Computed values

At the revTPSS level, MgAs$_2$ (I4$_1$22) shows an average electron effective mass of 0.14 m_0. According to r2SCAN, LaPtPdIn (R3m) has a heat of formation of -0.94 eV atom⁻¹. According to PBEsol, Sr$_2$HfSe$_4$ (Pbam) (on the lattice of Sr2HfS4) (remark: doubtful) has a ⟨ε$_∞$⟩ of 8.324 and an orientationally averaged refractive index in the long-wavelength limit of 2.885. At the PET-OMat-S (machine-learned potential) level, YCu$_2$Al$_3$ (P6/mmm) (remark: without LO-TO splitting) shows a top zone-centre optical mode of 437 cm⁻¹. According to PBEsol, RhCu$_2$Al$_3$ (P$\bar{3}$m1) has a ρλ figure of merit for basal-plane transport of 10.75 10⁻¹⁶ Ω m², a product of resistivity and electron mean free path along the c direction of 16.60 10⁻¹⁶ Ω m², a ν (Hill average) of 0.323, a v$_L$ (polycrystal) of 6.058 km/s, a shear sound speed (polycrystalline) of 3.098 km/s and a θ$_D$^el of 439.6 K. At the PBEsol level, In2BN2P (Imm2) shows a heat of formation of -0.18 eV atom⁻¹. According to SevenNet-l3i5 (machine-learned potential), In$_4$Br$_3$Cl (Cm) has an isotropic shear modulus μ (Hill approximation) of 3.41 GPa, a VRH Young's modulus of 8.81 GPa, a Γ-point frequency of the computational cell's topmost phonon branch of 115.3 cm⁻¹, a formation energy referenced to the Cmcm phases of InCl and InBr of 1.063 meV per atom, a ν (Hill average) of 0.293 and a v$_L$ (polycrystal) of 1.608 km/s. According to r2SCAN, MgZn$_4$SeTe$_4$ (Imm2) has a maximum distance from Zn to its first-shell neighbors of 2.646 Å. At the PBEsol level, Y2Ir2Ag (Immm) shows a v$_L$ (polycrystal) of 4.040 km/s, a shear sound speed (polycrystalline) of 1.858 km/s and a θ$_D$^el of 229.0 K. According to r2SCAN, Hf$_3$VO$_8$ (Immm) has a crystallographic density D$_x$ of 8.323 g/cm^3, an average nearest-neighbor distance of 1.998 Å, a lattice parameter a of 6.321 Å, a lattice parameter b of 6.692 Å, a lattice constant c of 6.739 Å and a mean nearest-neighbour (NN) distance of vanadium for a coordination number of 6 of 1.970 Å. According to LDA, MgGaAlSe$_2$STe (P1) (remark: doubtful: it includes the strain energy of another functional's geometry) has a formation energy referenced to the P1 phases of MgGaAlSe$_3$Te and MgGaAlS$_3$Te of 1.424 meV per atom. According to r2SCAN, Ba$_6$SnPb$_2$Ge$_3$ (C2) has a heat of formation of -0.74 eV atom⁻¹. At the r2SCAN level, Hf$_5$Te (C2/m) shows a volume per atom of 22.2 Å³/atom. At the PBEsol level, BeCd$_2$O$_3$ (Imm2) (-1.6% biaxial strain in the (001) plane) shows a volume per atom of 12.1 Å³/atom. At the PET-OMAD-S (machine-learned potential) level, Pb$_2$Zn$_2$STe$_2$Se (Pm) (remark: without LO-TO splitting) shows a top zone-centre optical mode of 268 cm⁻¹. According to PBEsol, Cu$_2$TiSTe$_2$ (C2/m) has a volume per atom of 20.9 Å³/atom. According to HSE06, Sr3Ca3Pt3Ag2Au (C2) has a DOS near E$_F$ (about ±0.4 eV) of 0.340 states/eV per atom. At the PBEsol level, BeAg₂GeTe₄ (I-42m) shows a DOS near E$_F$ (about ±0.4 eV) of 0.335 states/eV per atom and a Γ-point frequency of the computational cell's topmost phonon branch of 451.3 cm⁻¹. According to r2SCAN, InGa5Sb6 (R3) has a volume per atom of 29.8 Å³/atom. According to PBEsol, Mg$_2$Zn$_2$S$_3$Se (P3m1) (+2% uniaxial strain along [11-20], other dimensions held) has a wavenumber of the lowest-lying optical phonon at the Brillouin zone centre (negative if imaginary) of 40.71 cm⁻¹, a ⟨ε$_∞$⟩ of 5.329 and an orientationally averaged refractive index in the long-wavelength limit of 2.308. At the PET-OMat-S (machine-learned potential) level, ZrAuCd$_2$ (P4/mmm) shows a volume per atom of 20.7 Å³/atom. At the r2SCAN level, Ca$_2$AuAs (R3m) (remark: doubtful) shows a reciprocal of the direction-averaged inverse hole effective mass of 0.977 m_0. At the LDA level, ScNi5 (F-43m) (-0.8% biaxial strain in the (111) plane) shows a DOS near E$_F$ (about ±0.2 eV) of 1.326 states/eV per atom, a strain energy E$_s$ of 1.730 meV per atom and an average of the two in-plane principal stresses (tension taken as positive) of -3.041 GPa. At the r2SCAN level, Cs$_2$CoS$_2$F (P$\bar{3}$m1) (remark: doubtful) shows a reciprocal of the direction-averaged inverse hole effective mass of 2.570 m_0.